DFT results

monoclinic La(OH)Se (P2<sub>1</sub>/m, no. 11)
functional: r2SCAN
average La Bader charge: 2.03 e
average O Bader charge: -1.33 e
average H Bader charge: 0.58 e
average Se Bader charge: -1.28 e

tetragonal Hf<sub>8</sub>AgZn<sub>3</sub> (P4/mmm, no. 123)
functional: r2SCAN
average interband dielectric loss factor ε″ over the 800–2500 nm band: 26